With HISS, we obtain for BaSrUNiO₆ in #216 a magnetic moment per atom of 0.2 μB per atom.

Calculations on CaRu₂BSn₂ in #123 with BEEF-vdW yield a N(E) within ~0.4 eV of E_F of 0.366 states/eV per atom.

With BEEF-vdW, we obtain for Hf8C4N in R-3m (remark: doubtful: it includes the strain energy of another functional's geometry) a ΔE_f of -0.9 eV atom⁻¹.

With HSEsol, we obtain for VMoPt₄Si₆ in #6 a N(E) within ~0.4 eV of E_F of 0.164 states/eV per atom.

Calculations on Sn substituting for Ga (6-fold site) in Ga2GeO5 in Pnnm (1 in 8) with GAM yield a substitutional energy of 1.9 eV.

With r2SCAN+D3(BJ), we obtain for a neutral selenium-on-platinum antisite defect (next to 3 S and 3 Se) in TiPt₂S₃Se₃ in #8 (27-atom cell) an average outward movement of the atoms coordinating the defect site of 0.098 Å and a maximum host-atom displacement of 0.162 Å.

Calculations on the (0001) surface of Cs2ThI6 in P-3m1 (6.8 Å film) with r²SCAN yield an EA of 2.6 eV.

Calculations on ordered InTe₀.₅S₀.₅ in #46 with rSCAN yield a volume per atom of 30 A^3/atom.

With PBEsol, we obtain for TiNbAl₃Pt₃ in #25 a N(E) within ~0.4 eV of E_F of 0.647 states/eV per atom, a Voigt–Reuss–Hill shear modulus of 80.37 GPa, a VRH Young's modulus of 209.2 GPa, a highest Γ-point phonon frequency of the simulation cell of 340.5 cm-1, an excess enthalpy over a mechanical mixture of Pmmn Nb₂Al₃Pt₃ and Pmmn Ti₂Al₃Pt₃ of 0.265 meV atom⁻¹ and an isotropic Poisson ratio (VRH) of 0.302.

Calculations on CaNiCuSi2 in I-4m2 with HISS yield a N(E) within ~0.4 eV of E_F of 0.349 states/eV per atom.

Calculations on Hf substituting for Mo in D019 MoCo3 in P63/mmc (1 in 6) with r²SCAN yield a cell parameter a of 5.082 Å, a cell parameter along the c axis of 4.099 Å, an average bond length at the dopant site (12 nearest neighbors) of 2.590 Å and a ΔV_atom/V_atom of 1.023 %.

With HSE06, we obtain for an indium-for-tin substitution (site 3 of 4) in ordered Sn₀.₅Ge₀.₅Te in #8 (1 in 12) a theoretical largest energy gap near the Fermi level of 0.244 eV and a theoretical energy gap between occupied and unoccupied states of 0.000 eV.